DFT results

Na3Sc3ZrTe8 (R-3m, no. 166) | r²SCAN+rVV10 | theoretical least direct gap with spin-orbit coupling 0.28 eV